Computed values

According to WC, BAl2N3 (P3m1) (external pressure of 6 GPa) has a mean atomic volume of 9 Å3/atom.
At the GGA-PBE level, CrMoO6 (Cmmm) shows a mean atomic volume of 14 Å3/atom.
According to r²SCAN, Ga2PAs (P3m1) has a calculated smallest direct gap of 1.277 eV. Experimentally, GaP0.5As0.5 (alloy, F-43m) has a smallest direct gap of 2.04 eV (polycrystal, 1e+17 carriers per cm³, 300 K, electroreflectance).
At the GGA-PBEsol level, Pd3Ni3GeSi2 (P-6) (external pressure of 16 GPa) shows a cell parameter a of 6.020 Å, a length of lattice vector c of 3.378 Å, a volumetric mass density of 9.775 g/cc, a ⟨d_NN⟩ of 2.319 Å, a shortest Ni nearest-neighbour distance of 2.264 Å and a maximum distance from Ni to its first-shell neighbors of 2.303 Å.
According to GGA-PBEsol, Cd6ZnSTe6 (Cm) (biaxial ε_∥ = +1%, (100) plane) has an electron effective mass of 0.06 m₀.
At the PET-OMat-S (machine-learned potential) level, SnSi4C5 (R3m) shows a mean atomic volume of 12 Å3/atom.
According to PET-MAD-S 1.6 (machine-learned potential), Ta5HfC3Si3 (Cm) has a mean atomic volume of 14 Å3/atom.
According to MS2, Pb2SSe (Pmm2) (remark: doubtful: it includes the strain energy of another functional's geometry) has an E_form of -0.5 eV/atom.
At the GGA-PBEsol level, Sr2CaTi3O9 (P4/mmm) (external pressure of 1.5 GPa) shows a mean atomic volume of 12 Å3/atom.
According to LDA, body-centered cubic nickel has a net magnetization of 0.5 Bohr magnetons per atom. Experimentally, Ni (bcc, Im-3m) has a saturation moment per atom of 0.52 μB (film under 3.5 nm thick on GaAs(001)).
At the LDA level, SnCdZn4O6 (Cm) shows a calculated smallest direct gap of 1.068 eV.
According to GGA-PBEsol, Ni4TiSiO8 (F-43m) (+1.6% uniaxial strain along [001], other dimensions held) has a highest spin magnetic moment among all atomic sites of 1.517 μB, a ΔE vs. the undeformed cell of 2.282 meV/atom and a uniaxial stress (tension positive) of 4.687 GPa.
According to MACE-MPA-0 (machine-learned potential), Mn3Co6Ga2Si (I4/mmm) (biaxial ε_∥ = +0.5%, (001) plane) has a ΔE vs. the undeformed cell of 0.382 meV/atom and a mean in-plane stress σ_∥ (positive = tensile) of 1.056 GPa.
At the GGA-PBEsol level, Lu2NiSiS6 (P4/mmm) shows an average DOS within approximately ±0.2 eV of the Fermi level of 0.386 states/eV per atom.
At the LDA level, a sheet of SnS2 (+1.5% biaxial strain in its plane) shows a VBM depth below vacuum of 7.0 eV.
According to GLLB-SC, Sn3GeO8 (C2/m) (-2.4% uniaxial strain along [010], other dimensions held) has a calculated band gap of 3.3 eV.